First-principles data

N at interstitial positions of the Σ5 (210)[001] symmetric tilt grain boundary in fcc Cu (0 K tensile test normal to the grain boundary with no lateral cell relaxation, one N atom for every 0.14 nm² of boundary, 30-site bicrystal model measuring 3.6 Å in its narrowest direction with a boundary every 12 Å) was studied in r2SCAN (remark: a rearranged structure's, as it gave way in part first, so it may depend much on the loading steps), where its average transverse stress at the maximum normal stress, tensile positive equals 9.6 GPa and its shear traction on the boundary plane at the peak normal stress equals 0.0 GPa.